Computed values

Q: What does r2SCAN meta-GGA give for CsTeF5 (space group Pnma)?
A: The theoretical density is 4.22 g/cm³, the energy above the lowest-energy combination of other phases is -51 meV per atom and the energy of cohesion is 3.63 eV/atom.
In the lab, CsTeF5 (Pnma) shows a density of 4.12 g/cm³ (orthorhombic, single crystal, measured density).

Q: What does r2SCAN+rVV10 give for hexagonal KPt₆TlB₂ (space group P6/mmm)?
A: The theoretical density is 15.25 g/cm³, the energy above the lowest-energy combination of other phases is 119 meV per atom, the energy of cohesion is 5.45 eV/atom and the density of states at the Fermi level is 0.34 per eV per atom.